crystal; symmetry; theory; result
TiMoN2; Pmmn; phonons alone in r2SCAN, at 300 K; "r2SCAN electron mean free path at 300 K, including any spin-orbit correction 14.9 nm; phonon-limited electrical resistivity at 300 K 26.76 micro-ohm cm"
ZrNbHgC; P3̄m1; DFT (r2SCAN); cell volume per atom 16.9 Å³/atom
Hf₄SiN₂(110); Cmcm; DFT (r2SCAN); vacuum work function 2.99 eV
La₂Fe₂Si₂N; C2/m; r2SCAN+DMFT at 600 K with no U on the anions and a fixed double counting, paramagnetic, from the conductivity under 0.5 eV; plasma energy ħω_p from σ1(ω) below 0.5 eV in dynamical mean-field theory 3.03 eV